Computed values

crystal & space group & method & result \\
\hline
Ag$_2$BaGeAs & No. 107 & GGA-PBEsol & electrical resistivity due to phonon scattering at 300 K along the least resistive direction 21.01 μΩ·cm; ρ$_{max}$/ρ$_{min}$ over crystal directions 1.05; ρ$_{ph}$(77 K) from Ziman's resistivity formula 4.38 μΩ·cm; relative temperature coefficient of the electron-phonon resistivity, d(ln ρ)/dT, at 300 K 0.35 % per K; Drude relaxation time at 300 K 13.2 fs; PBEsol plasma energy 4.13 eV \\
sodium zinc phosphide (NaZnP) & No. 198 & r2SCAN, of the electrons alone, at long wavelengths & optical birefringence 0.000; index of refraction 2.806 \\